Simulation summary

The (100) surface of Tb3Ru2Ge3 (Cmcm) (ending in Tb3Ru2Ge3 over Tb3Ru2Ge3) was studied in r2SCAN, where its tensile surface stress τ averaged over in-plane directions equals 2.3 N/m.
a rock-salt YBi(110) slab (outermost layer YBi, subsurface YBi) was studied in r2SCAN+rVV10, where its tensile surface stress τ averaged over in-plane directions equals 1.2 N/m.
an Al(111) slab (Im-3m, cubic) (outermost layer Al, subsurface Al) was studied in r2SCAN, where its tensile surface stress τ averaged over in-plane directions equals 0.2 N/m.
Within r2SCAN, a half-Heusler YPdSb(110) slab (F-43m, cubic) (outermost layer YPdSb, subsurface YPdSb) is found to have a tensile surface stress τ averaged over in-plane directions of 1.1 N/m.
Within r2SCAN, a Ti2In5(110) slab (P4/mbm, tetragonal) (outermost layer TiIn2, subsurface 2 In) is found to have a tensile surface stress τ averaged over in-plane directions of 1.2 N/m.
Within r2SCAN, a La3FeAl3Ge2(10-10) slab (P-62m, hexagonal) (outermost layer La, subsurface Ge) is found to have a tensile surface stress τ averaged over in-plane directions of 0.5 N/m.
Within r2SCAN, an Y5Tl3(0001) slab (P6_3/mcm, hexagonal) (outermost layer a half layer of Y, subsurface Y3Tl3) is found to have a tensile surface stress τ averaged over in-plane directions of 0.2 N/m.
The (110) surface of MoZn6 (Fm-3m) (ending in half a plane of Zn over MoZn2) was studied in r2SCAN, where its tensile surface stress τ averaged over in-plane directions equals 0.5 N/m.
a CoBi3(011) slab (P2_1/c, monoclinic) (outermost layer Bi, subsurface Bi and Bi) was studied in r2SCAN+rVV10, where its tensile surface stress τ averaged over in-plane directions equals 0.3 N/m.
Within r2SCAN, a La2MgRuO6(10-11) slab (R-3, rhombohedral) (outermost layer a half layer of Ru, subsurface O) is found to have a tensile surface stress τ averaged over in-plane directions of -0.5 N/m.
The (112) surface of D022 TaAl3 (I4/mmm) (ending in TaAl3 over TaAl3) was studied in r2SCAN, where its tensile surface stress τ averaged over in-plane directions equals 2.6 N/m.
The (112) surface of SrMgGa3 (I-4m2) (ending in Ga over SrMgGa) was studied in r2SCAN, where its tensile surface stress τ averaged over in-plane directions equals 1.0 N/m.